monoclinic Mg₆Zr₂NbPb₃ (space group No. 12) by HSE06 → density of states within about 0.4 eV of the Fermi level 0.398 states/eV per atom